Bi2Sb2TeSe5, free-standing 2D crystal; PBEsol (remark: doubtful); hole effective mass (harmonic mean over directions): 0.660 m₀
AgCd2BSe4 in I-4; r2SCAN; hole effective mass (harmonic mean over directions): 0.250 m₀; arithmetic mean of the Voigt and Reuss shear moduli: 20.23 GPa; aggregate Young's modulus Y (VRH): 54.78 GPa; elastic tensor component C11: 82.85 GPa; elastic tensor component C12: 53.38 GPa; elastic tensor component C13: 53.00 GPa
Mg2Zn3SSe4 in R3m; LDA; hole effective mass (harmonic mean over directions): 0.359 m₀
AlGa2S3 in Cm; PBEsol+D3(BJ); hole effective mass (harmonic mean over directions): 0.966 m₀
Cs2Tl3I4Br in C2/m; PBEsol; hole effective mass (harmonic mean over directions): 0.753 m₀; formation energy referenced to the C2/m phases of Cs2Tl3I5 and Cs2Tl3Br5: -1.799 meV per atom
Lu2ScCuO6 in P-1; PBEsol; hole effective mass (harmonic mean over directions): 1.235 m₀; formation energy referenced to the P-1 phases of Lu3CuO6 and Sc3CuO6: -6.857 meV per atom
KLiMnCl6 in P312; EV93 (remark: doubtful); hole effective mass (harmonic mean over directions): 5.420 m₀
Pb4CdS5 in Immm; vdW-DF2; hole effective mass (harmonic mean over directions): 0.353 m₀
Cs2Ga2As2O in C2/m; WC; hole effective mass (harmonic mean over directions): 1.427 m₀
ordered HfS1.75Se0.25 in Cm, free-standing 2D crystal, 1 ML; r2SCAN+D3(BJ); hole effective mass (harmonic mean over directions): 0.258 m₀
InGaS2 in P63mc, sheet, 2 layers; r2SCAN+D4 (remark: doubtful); hole effective mass (harmonic mean over directions): 4.145 m₀
CuAgAu2Ga4O8 in C2/m; r2SCAN; hole effective mass (harmonic mean over directions): 0.540 m₀; formation energy referenced to the R-3m phases of AgAu3Ga4O8 and Cu3AgGa4O8: 0.093 meV per atom
LiYPo2 in R-3m; TASK; hole effective mass (harmonic mean over directions): 0.346 m₀
Ba2Sr4TiO8 in I4/mmm; HSE06 (remark: doubtful); hole effective mass (harmonic mean over directions): 0.962 m₀
AlGeP in P3m1; TM; hole effective mass (harmonic mean over directions): 0.180 m₀
MoSSe in R3m; MS1; hole effective mass (harmonic mean over directions): 0.992 m₀
Cd5SeS2Te2 in Cm; PBEsol (remark: doubtful: the gap is so narrow that the bands may be inverted); hole effective mass (harmonic mean over directions): 0.413 m₀
Cs2Fe2I5Br in Cm; SCAN+rVV10; hole effective mass (harmonic mean over directions): 1.559 m₀; largest on-site spin moment: 3.435 μ_B
La2WN4 in Fddd; r2SCAN; hole effective mass (harmonic mean over directions): 1.335 m₀
Ca4GeTe2S3 in C2; TPSS; hole effective mass (harmonic mean over directions): 0.616 m₀; formation energy referenced to the I4 phases of Ca4GeS5 and Ca4GeTe5: 64.56 meV per atom
Ga2Se3 (gallium(III) selenide) in C2/m, free-standing 2D crystal, number of layers: 2; r2SCAN+D3(BJ); hole effective mass (harmonic mean over directions): 0.383 m₀
CuNiV2O7 in Cc; HSEsol; hole effective mass (harmonic mean over directions): 1.879 m₀; largest on-site spin moment: 1.713 μ_B; formation energy referenced to the C2/c phases of Cu2V2O7 and Ni2V2O7: 1.147 meV per atom
beta-GaS in P63/mmc; rev-vdW-DF2; hole effective mass (harmonic mean over directions): 0.378 m₀
NaLiBe2P2 in P-3m1; LDA; hole effective mass (harmonic mean over directions): 0.452 m₀
Ta2NbSe6H3 in Cm; r2SCAN+rVV10; hole effective mass (harmonic mean over directions): 0.889 m₀
Pb6S5Se in C2/m; r2SCAN (remark: doubtful); hole effective mass (harmonic mean over directions): 0.149 m₀
CdSiAsP in I2_12_12_1; vdW-DF-cx; hole effective mass (harmonic mean over directions): 0.199 m₀
CdGa2GeN4 in I-42m; HSE06; hole effective mass (harmonic mean over directions): 0.437 m₀
YAgS2 in C2/m; r2SCAN+D3(BJ)-ATM+SOC; hole effective mass (harmonic mean over directions): 0.478 m₀
MgZnAl4O8 in Amm2; LDA (remark: doubtful); hole effective mass (harmonic mean over directions): 1.944 m₀
AgHS in Aem2; HSE06+D3 (remark: doubtful); hole effective mass (harmonic mean over directions): 0.549 m₀
MgAsSe3 in R-3; rev-vdW-DF2 (remark: doubtful); hole effective mass (harmonic mean over directions): 0.852 m₀